DFT results

LuAgSe2 (lutetium silver selenide) (space group P212121) by PET-OMat-S+D3(BJ) (machine-learned potential) => volume 22.9 A^3/atom
Hf2CoNi3Si4 (hafnium cobalt nickel silicide) (space group C222), +1.5% (001) biaxial strain by SevenNet-0 (machine-learned potential) => energy difference ΔE with respect to the unstrained lattice 4.524 meV/atom, average in-plane stress (tensile positive) 3.586 GPa
Ba2ZrTiO6 (barium zirconium titanium oxide) (space group Fm-3m) by DFT (PBEsol) => lowest ω_opt(Γ) (< 0 if imaginary) 119.2 cm^-1, ε_∞ (isotropic average) 5.703, orientationally averaged refractive index in the long-wavelength limit 2.388, extraordinary minus ordinary refractive index 0.000
Mo4S5SeTe2 (space group Cm), -0.75% (100) biaxial strain by DFT (PBE) => calculated minimum vertical band gap 0.782 eV